Calculations on Hf2TiCo4NiB2 [P4/mbm] with DFT-r2SCAN yield a volume of 11.8 Å³ per atom. With r2SCAN+U, we obtain for AgMoF6 [No. 2] a calculated least direct gap of 1.23 eV. Experiment gives CrF2 (distorted rutile, P21/c) an ordered moment of 3.96 μB (for Cr). Calculations on CrF2 [P21/c] with r2SCAN+U+rVV10 yield a largest atomic moment of 3.12 μB, a magnetisation of 1.28 T and a lead of parallel spins over the best other order of 5 meV per magnetic atom. With DFT-r2SCAN, we obtain for Na2Ca2Ta3O10 [I4/mmm] a density of 6.21 g/cm³, an energy above competing phases of 72 meV/atom, a cohesive energy of 6.42 eV/atom and a states at Fermi level of 0.09 per eV per atom. As measured, Li2ThN2 (P-3) has a density of 6.95 g/cm³ (X-ray density). With DFT-r2SCAN, we obtain for Li2ThN2 [No. 164] a density of 7.00 g/cm³, an energy above competing phases of -114 meV/atom and a cohesive energy of 4.95 eV/atom. Calculations on Mn3NiH6 [No. 166] with DFT-r2SCAN yield a net magnetic moment of 1.05 μB per atom. With DFT-r2SCAN, we obtain for Sr3Ni3MoF24 [R3m] (no spin) a calculated band gap of 2.45 eV. With r2SCAN+U, we obtain for KMn4NCl6 [No. 113] a density of 2.68 g/cm³. With PBE0, we obtain for Cs2RbBiF6 [No. 225] a calculated band gap of 6.81 eV. With r2SCAN+U, we obtain for Sr2LaFe3O9 [No. 164] a formation energy of -2.44 eV per atom. With DFT-r2SCAN, we obtain for Nb2W5Co6 [No. 160] a bulk modulus of 292 GPa. Calculations on Mo4AlB3 [No. 140] with DFT-PBE yield a volume of 11.5 Å³ per atom. In the lab, GdAlO3 (perovskite, Pnma) shows a formation enthalpy of -1785 kJ/mol, or -3.7001 eV/atom (298 K). Calculations on GdAlO3 [Pm-3m] with DFT-r2SCAN yield a formation energy of -3.51 eV per atom. Calculations on silver hexathiohypodiphosphate (Ag2PS3) [No. 162] with DFT-HSE06 yield a calculated least direct gap of 2.17 eV. Calculations on Pd6Sn2B [No. 225] with DFT-r2SCAN yield a volume of 15.4 Å³ per atom. With DFT-r2SCAN, we obtain for NbMoN [No. 129] a volume of 12.4 Å³ per atom.